First-principles data

At the r2SCAN+U level, BaTi2O4 (#38) shows an E_f of -3.2 eV per atom.